DFT results

amorphous InGaZnO4 of low density (5.53 g/cm³), O atom (bonded to 1 Ga and 2 Zn; to 1 Ga and 3 Zn without the defect; 2.79 Å from the defect) at an O vacancy holding one H (charge -1; as H on metal; the missing O was bonded to 1 Ga and 3 Zn; nearest metals Zn at 2.0 Å, Ga at 2.2 Å, Zn at 2.5 Å, Zn at 2.5 Å and Zn at 2.7 Å) by r²SCAN (remark: such values missed their lab check; a learned potential made the glass; it may ionize in a larger cell; metals trap two of the electrons, and in HSE06 such forms are almost never as stable as charge +1) -> ¹⁷O quadrupolar coupling constant C_Q 3.93 MHz, EFG asymmetry parameter η 0.69